DFT results

With r2SCAN+rVV10, we obtain for CdTeMoO6 (space group No. 113) (remark: without LO-TO splitting) a maximum zone-center phonon frequency (no LO-TO splitting) of 967 cm^-1. Calculations on Pt (platinum) (space group No. 225) (at 10 gigapascals) with AM05 yield a density of states within about 0.2 eV of the Fermi energy of 1.684 states/eV per atom and a mean Fermi speed of 4.566 10⁵ m/s.